Crystal; Symmetry; System; Theory; Result
yttrium disilicide; P6/mmm; +1.6% uniaxial strain along [0001], other dimensions held; LDA; "electronic DOS in a window of about ±0.2 eV centered on the Fermi energy 0.567 states/eV per atom; mean magnitude of the group velocity on the Fermi surface 7.085 10⁵ m/s; energy difference ΔE with respect to the unstrained lattice 2.263 meV/atom; longitudinal stress in uniaxial tension (+) or compression (−) 2.266 GPa"
Ti-Re-Pd compound Ti3RePd2; P4/mmm; on the lattice of Ti3ReNi2; PBEsol+SOC; electronic DOS in a window of about ±0.2 eV centered on the Fermi energy 0.975 states/eV per atom
In2GaAs2Sb; P-3m1; +2.25% shear strain between [0001] and [1-100]; HISS+SOC; electronic DOS in a window of about ±0.2 eV centered on the Fermi energy 0.408 states/eV per atom
Ca-Pt-Al compound CaPtAl2; R3m; -; WC; "electronic DOS in a window of about ±0.2 eV centered on the Fermi energy 0.415 states/eV per atom; mean magnitude of the group velocity on the Fermi surface 6.815 10⁵ m/s"
Ir-Cu-Al compound IrCuAl2; P-6m2; on the lattice of NiCuAl2; vdW-DF2; electronic DOS in a window of about ±0.2 eV centered on the Fermi energy 0.476 states/eV per atom
Nb-V compound Nb3V; Cmcm; -; HISS; electronic DOS in a window of about ±0.2 eV centered on the Fermi energy 1.181 states/eV per atom
RhPdZnAl; P4mm; at 12 GPa; PBEsol; "electronic DOS in a window of about ±0.2 eV centered on the Fermi energy 0.277 states/eV per atom; mean magnitude of the group velocity on the Fermi surface 6.305 10⁵ m/s"
Hf-Pd-In compound HfPdIn; P63/mmc; -; HSE06; electronic DOS in a window of about ±0.2 eV centered on the Fermi energy 0.460 states/eV per atom
V-Au compound V2Au; C2/m; -; HSE06; "electronic DOS in a window of about ±0.2 eV centered on the Fermi energy 0.630 states/eV per atom; arithmetic mean of the Voigt and Reuss shear moduli 67.94 GPa; isotropic Young's modulus in the Voigt–Reuss–Hill (VRH) scheme 181.2 GPa; polycrystalline Poisson's ratio ν (Hill average) 0.333; longitudinal acoustic velocity (polycrystalline average) 4.883 km/s; transverse elastic wave velocity in the polycrystal 2.441 km/s"
HfS2SnTe2; P3m1; +2% uniaxial strain along [11-20]; HSE06+D3(BJ); "electronic DOS in a window of about ±0.2 eV centered on the Fermi energy 0.101 states/eV per atom; energy difference ΔE with respect to the unstrained lattice 1.966 meV/atom; longitudinal stress in uniaxial tension (+) or compression (−) 1.475 GPa"
In4N2PSb; P-4m2; -; LDA; electronic DOS in a window of about ±0.2 eV centered on the Fermi energy 0.246 states/eV per atom
GeInTe2; R-3m; +1.5% biaxial strain in the (0001) plane; r2SCAN; "electronic DOS in a window of about ±0.2 eV centered on the Fermi energy 0.407 states/eV per atom; mean magnitude of the group velocity on the Fermi surface 7.582 10⁵ m/s; Drude ħω_p (rms average over x, y and z) 5.118 eV; ab-plane unscreened plasma frequency 4.999 eV; c-axis Drude plasma frequency 5.348 eV; ρ0λ averaged over transport directions 16.20 10⁻¹⁶ Ω m²"
titanium vanadium antimonide (TiV5Sb2); P-4m2; -; r2SCAN; electronic DOS in a window of about ±0.2 eV centered on the Fermi energy 0.978 states/eV per atom
PdPtF6; R-3; +1% uniaxial strain along [0001]; OFR2; electronic DOS in a window of about ±0.2 eV centered on the Fermi energy 1.066 states/eV per atom
Ca-Cu-Al compound CaCuAl; I4/mmm; -; AM05; electronic DOS in a window of about ±0.2 eV centered on the Fermi energy 0.353 states/eV per atom
Nb-Au-Li compound NbAuLi; Cmme; -; LDA; electronic DOS in a window of about ±0.2 eV centered on the Fermi energy 0.460 states/eV per atom
lanthanum platinum palladium phosphide (La2PtPdP2); P-6m2; -; PBEsol+SOC; electronic DOS in a window of about ±0.2 eV centered on the Fermi energy 0.367 states/eV per atom
Sr-Cu-Ga compound SrCu2Ga; R-3m; -; HSE06; "electronic DOS in a window of about ±0.2 eV centered on the Fermi energy 0.385 states/eV per atom; mean magnitude of the group velocity on the Fermi surface 7.497 10⁵ m/s"
C4NbSi3; R3m; -; GFN1-xTB (tight binding); electronic DOS in a window of about ±0.2 eV centered on the Fermi energy 0.587 states/eV per atom
NbPtAl2; P4/mmm; -0.75% uniaxial strain along [001]; PBEsol; "electronic DOS in a window of about ±0.2 eV centered on the Fermi energy 0.440 states/eV per atom; mean magnitude of the group velocity on the Fermi surface 4.433 10⁵ m/s; energy difference ΔE with respect to the unstrained lattice 0.123 meV/atom; longitudinal stress in uniaxial tension (+) or compression (−) -0.428 GPa"
V3W5; Im-3m; -; HSE12; electronic DOS in a window of about ±0.2 eV centered on the Fermi energy 0.503 states/eV per atom
lanthanum copper germanide (LaCu2Ge2); I4/mmm; -; PBEsol; electronic DOS in a window of about ±0.2 eV centered on the Fermi energy 0.284 states/eV per atom
Ti-Ir-Al compound TiIrAl5; P4/mmm; -; WC; electronic DOS in a window of about ±0.2 eV centered on the Fermi energy 0.443 states/eV per atom
VPd2; Immm; -2.4% uniaxial strain along [001], other dimensions held; HSE06; "electronic DOS in a window of about ±0.2 eV centered on the Fermi energy 0.623 states/eV per atom; mean magnitude of the group velocity on the Fermi surface 5.385 10⁵ m/s; energy difference ΔE with respect to the unstrained lattice 8.343 meV/atom; longitudinal stress in uniaxial tension (+) or compression (−) -8.445 GPa"